DFT results

Formula, Symmetry, Case, Theory, Remark, Result
α-Al2O3, R-3c, "Mn on Al's site, net spin 4 μB at charge 0 and 5 μB at charge -1", r2SCAN meta-GGA, "from an extrapolated curve; such barriers missed their lab check, and real ones can be far lower", classical barrier for hole capture at charge state -1 (configuration-coordinate diagram) 0.68 eV
alpha-quartz SiO2, P3221, "vacancy of O next to a vacancy of O, net spin 1 μB at charge +1 and 0 μB at charge 0, in a metastable form at charge 0", DD-r2SCAN, "one charge is never the lowest (negative U); such barriers missed their lab check, and real ones can be far lower", "Eb,n (classical, CC diagram, q = +1 before capture) 1.05 eV; Eb (Marcus), electron capture, q = +1 0.79 eV"
diamond cubic Si, -, "interstitial Cu atom neighboring Zn at a substitutional site, M_tot = 1 μ_B at q = 0, M_tot = 0 μ_B at q = -1", DD-r2SCAN, "the carrier changes its orbital on the way; such barriers missed their lab check, and real ones can be far lower", "Eb,n (classical, CC diagram, q = 0 before capture) 1.41 eV; Eb (Marcus), electron capture, q = 0 1.24 eV; nonradiative hole capture barrier in the Marcus approximation, charge state -1 before capture 0.18 eV"
β-Ga2O3, "C2/m, monoclinic", "O vacancy neighboring a S-for-O substitution, at O sites with 3 Ga neighbors (average 1.91 Å) and 3 Ga neighbors (average 1.91 Å), spin moment 1 μB in the +1 charge state and 0 μB in the 0 charge state, with the 0 charge state in a metastable structure", DD-r2SCAN, "one charge is never the lowest (negative U); one vibration describes it poorly; the host also self-traps holes; such barriers missed their lab check, and real ones can be far lower", "classical barrier for hole capture at charge state 0 (configuration-coordinate diagram) 1.09 eV; nonradiative hole capture barrier in the Marcus approximation, charge state 0 before capture 0.75 eV"
4H-SiC, P63mc, "S on C's site next to interstitial C, on the hexagonal site of C, net spin 0 μB at charge +2 and 1 μB at charge +1", HISS, "it has rearranged away from the named sites; the pair isn't bound at some charges; the carrier changes its orbital on the way; such barriers missed their lab check, and real ones can be far lower", "classical barrier for hole capture at charge state +1 (configuration-coordinate diagram) 0.22 eV; nonradiative hole capture barrier in the Marcus approximation, charge state +1 before capture 0.14 eV"
wurtzite GaN, -, "interstitial F atom neighboring a P-for-N substitution, spin magnetic moments of 0 and 1 μB in charge states +3 and +2, respectively, metastable in charge state +2", HISS, "it has rearranged away from the named sites; one charge is never the lowest (negative U); from an extrapolated curve; such barriers missed their lab check, and real ones can be far lower", "Eb,n (classical, CC diagram, q = +3 before capture) 0.00 eV; Eb (Marcus), electron capture, q = +3 0.00 eV; nonradiative hole capture barrier in the Marcus approximation, charge state +2 before capture 0.53 eV"
monoclinic HfO2, P21/c, "Sc on Hf's site next to interstitial Cu, net spin 1 μB at charge -1 and 0 μB at charge -2", r2SCAN meta-GGA, "one charge is never the lowest (negative U); such barriers missed their lab check, and real ones can be far lower", "Eb,n (classical, CC diagram, q = -1 before capture) 0.03 eV; Eb (Marcus), electron capture, q = -1 0.03 eV"
ordered Hf0.5Zr0.5O2, "Pc, monoclinic", "O vacancy neighboring an O vacancy, first O site with 2 Hf and 1 Zr neighbours (average 2.11 Å), second O site with 2 Hf and 2 Zr neighbours (average 2.19 Å), total moment 1 μB in the +3 charge state and 0 μB in the +2 state, +3 state in a metastable structure", r2SCAN meta-GGA, "one charge is never the lowest (negative U); the pair isn't bound at some charges; such barriers missed their lab check, and real ones can be far lower", "Eb,n (classical, CC diagram, q = +3 before capture) 0.21 eV; Eb (Marcus), electron capture, q = +3 0.16 eV"
anatase TiO2, "I41/amd, tetragonal", "Cu-for-Ti substitution, M_tot = 2 μ_B at q = -1, M_tot = 1 μ_B at q = -2", r2SCAN meta-GGA, "the carrier changes its orbital on the way; the host also self-traps holes; from an extrapolated curve; such barriers missed their lab check, and real ones can be far lower", classical barrier for hole capture at charge state -2 (configuration-coordinate diagram) 0.07 eV
monoclinic ZrO2, P21/c, "As on O's site, on the O site with 3 Zr neighbours at a mean 2.09 Å, net spin 0 μB at charge +5 and 1 μB at charge +4, in a metastable form at charge +4", r2SCAN meta-GGA, "it has rearranged away from the named sites; one charge is never the lowest (negative U); such barriers missed their lab check, and real ones can be far lower", "Eb,n (classical, CC diagram, q = +5 before capture) 0.96 eV"
rutile GeO2, "P42/mnm, tetragonal", "Ge vacancy, M_tot = 2 μ_B at q = 0, M_tot = 1 μ_B at q = -1", HISS, "the same atoms are lower as another defect; such barriers missed their lab check, and real ones can be far lower", "Eb,n (classical, CC diagram, q = 0 before capture) 0.19 eV; Eb (Marcus), electron capture, q = 0 0.27 eV; classical barrier for hole capture at charge state -1 (configuration-coordinate diagram) 0.27 eV; nonradiative hole capture barrier in the Marcus approximation, charge state -1 before capture 0.11 eV"
bixbyite In2O3, "Ia-3, cubic", "O vacancy neighboring a Hf-for-In substitution, at the In site with 6 O neighbors (average distance 2.19 Å), spin moment 1 μB in the +2 charge state and 0 μB in the +1 charge state", HSE06 hybrid DFT, "the pair isn't bound at some charges; the host also self-traps holes; such barriers missed their lab check, and real ones can be far lower", classical barrier for hole capture at charge state +1 (configuration-coordinate diagram) 0.64 eV